N12 run on CsKLi2Sn2S4 (space group Cm) (remark: doubtful: it includes the strain energy of another functional's geometry) finished: energy of mixing from KLiSnS2 and CsLiSnS2 in the C2/m structure = 9.917 meV/atom